{"formula": "GaAlSb₂", "sg": "Pmm2", "xc": "r²SCAN", "remark": "doubtful", "effective mass of electrons [m_0]": 0.15}
{"formula": "MgGa₂S₃Se", "sg": "P1", "xc": "r²SCAN", "lattice constant a [Å]": 5.548, "lattice constant b [Å]": 5.622, "unit-cell parameter c [Å]": 6.457, "ρ [g cm⁻³]": 3.485, "average distance from each atom to its closest neighbor [Å]": 2.327}